Formula	Space group	Functional	Theoretical energy gap including spin-orbit interaction [eV]
Hg4InGa7O16	C2/m	HSE	2.06
GaBiGe7O18	P-1	HSE	2.47